TASK gives a germanium vacancy (V_Ge) near the interface of SiO$_{2}$ with (001)-oriented Si$_{0.5}$Ge$_{0.5}$ biaxially strained to match silicon (6.4 Å into the Si0.5Ge0.5 from interface 1, at a site bonded to 2 Ge + 2 Si) (remark: one site in one model; one charge is only metastable; a nearby site is lower; a lower state of another sort isn't counted; the same calculation in HSE06 missed its lab check) a transition level above valence band of Si0.5Ge0.5 (+1/0) of -0.53 eV and a transition level above valence band of Si0.5Ge0.5 (-2/-3) of 0.97 eV.